Computed values

When the (0001) surface of AuYSi (space group P6₃/mmc) (terminated by a half layer of Y, with AuSi beneath) is calculated with r2SCAN, the direction-averaged surface stress (tensile positive) is -0.9 N/m.
We ran r2SCAN on the (0001) surface of NZP-type BaZr₄P₆O₂₄ (Zr-terminated, with 3 O beneath, from the bulk band edges) and found that its EA is 3.38 eV.
When Ta vacancy in Ta2RuPtSn2 (space group I-42d) (in the growth that favours it most) is calculated with r2SCAN with HSE06 band edges, the formation energy at the VBM for charge state +1 is 3.04 eV, the formation energy at the VBM for charge state 0 is 3.26 eV, the formation energy at the VBM for charge state -1 is 3.58 eV, the formation energy at the VBM for charge state -2 is 4.33 eV and the formation energy at the VBM for charge state -3 is 5.18 eV.
We ran r2SCAN with HSE06 band edges on a silicon self-interstitial (Siᵢ) in chalcopyrite beryllium silicon nitride and found that its donor level (1+/0) above Ev is 4.34 eV and its donor level (1+/0) below Ec is 0.53 eV.
We ran r2SCAN on the (001) surface of Pt₃NiY₂Ge₄ (space group P-4m2) (Pt-terminated, with 2 Ge beneath) and found that its work function is 4.79 eV.
When the (21-3) surface of Zr₃Gd₄O₁₂ (space group P1) (terminated by 3 O, with Gd₄Zr₃O₉ beneath, from the bulk band edges) is calculated with HSE06, the ionisation energy is 6.43 eV.
When the (10-10) surface of CsV3O6(SeO3)2 (space group P63) (ending in 2 O over O) is calculated with r2SCAN, the occupied surface-state energy relative to the VBM is 0.50 eV, the surface LUMO depth below the bulk conduction band minimum is 0.96 eV and the direction-averaged surface stress (tensile positive) is 0.2 N/m.
When interstitial Li in Sc2Se3 (space group Fddd) is calculated with HSE06, the donor level (1+/0) above Ev is 1.44 eV and the donor level (1+/0) below Ec is 0.02 eV.